Task: estimate the MACE-MPA-0 (machine-learned potential) result for ZrNi2Si (P63/mmc).
Answer: average volume per atom 14.0 Å³ per atom

Q: What does DFT (PBEsol) give for Hf3Nb3Si2 (R-3)?
A: The average volume per atom is 17.5 Å³ per atom.

Q: What does DFT (PBEsol) give for ErAu4 (I4/m)?
A: The average volume per atom is 18.5 Å³ per atom.

Q: What does r2SCAN+D3(BJ) give for ScPS4 (P-1)?
A: The average volume per atom is 21.7 Å³ per atom.